Computed values

MnCN₂ (P6̄m2) was studied in SevenNet-l3i5 (machine-learned potential), where its ΔE_f equals -0.08 eV per atom. Within DFT-r2SCAN, α-NbO₂ (I4₁/a) (+1% biaxial strain in the (001) plane) (remark: without LO-TO splitting) is found to have a highest-frequency Γ mode without LO–TO splitting of 768 cm-1. Within rev-vdW-DF2, ordered ZrS₀.₅Se₁.₂₅Te₀.₂₅ (P3m1) (+1.5% biaxial strain in the (0001) plane, other dimensions held) is found to have an elastic strain energy of 3.801 meV atom⁻¹ and a mean in-plane stress σ_∥ (positive = tensile) of 1.719 GPa. Within DFT-PBEsol, Ta₄FeCu₃ (P4/mmm) is found to have a ΔE_f of 0.08 eV per atom. Within DFT-PBEsol, MnFeCoPt (I4̄m2) (remark: not the ground state) is found to have a crystallographic density D_x of 13.00 g/cm3, a mean NN distance of 2.535 Å, a lattice constant a of 3.586 Å, a cell length c of 7.250 Å and a Pt-site bond length averaged over the 12 nearest neighbours of 2.545 Å. NbCo₂Sb (Fm3̄m) was studied in SCAN, where its ΔE_f equals 0.00 eV per atom. MgSnBi₂ (Pmmn) was studied in DFT-HSE06 (remark: doubtful: it includes the strain energy of another functional's geometry), where its ΔE_f equals -0.01 eV per atom. Within DFT-HSE06, BaHg₂ (Imma) is found to have a θ_D from elastic constants of 88.99 K. Within DFT-HSE06, GeS2 (P3121) is found to have a calculated minimum vertical band gap of 3.157 eV and a hole eff. mass (directional harmonic avg.) of 1.207 m₀. Ni2In5 (C2/m) was studied in DFT-HSE06, where its DOS near E_F (about ±0.2 eV) equals 0.357 states/eV per atom. Pt₇Pb (Fm3̄m) (-1% biaxial strain in the (110) plane) was studied in DFT-PBEsol, where its volume per atom equals 15.8 A^3/atom. Cd5STe4 (R-3m) was studied in WC, where its DOS near E_F (about ±0.2 eV) equals 0.378 states/eV per atom.